{"compound": "Cs3SF", "space_group": "Pm-3m, no. 221", "method": "DFT (LDA)", "volume [Å³ per atom]": 31.5}
{"compound": "Na2HfCl4Br2", "space_group": "C2/m, no. 12", "method": "PET-OMat-S (machine-learned potential)", "volume [Å³ per atom]": 33.4}
{"compound": "MgIrNiIn", "space_group": "F-43m", "method": "DFT (LDA)", "volume [Å³ per atom]": 14.5}
{"compound": "Ni2In-type MnFeGe", "space_group": "P63/mmc", "system": "+1% uniaxial strain along [1-100]", "method": "DFT (PBEsol)", "volume [Å³ per atom]": 11.8}